Computed values

r²SCAN+rVV10 predicts that a full inhibitor layer of aniline (bound by aniline → C6H6N* + ½ H2) on Ru(0001)-(2×2)-O (0.25 ML, hcp sites) (4.0 molecules per nm² in a 1.76 nm² surface cell) (remark: some protons have moved) has a mean length of the N-Ru bonds to the surface of 2.13 Å, a mean length of the C-Ru bonds to the surface of 2.50 Å, a mean Bader charge of a molecule's largest adsorbed fragment of -0.33 e and a change in the cell's dipole moment from the uninhibited surface (positive if its positive end points outward) of 1.84 e Å.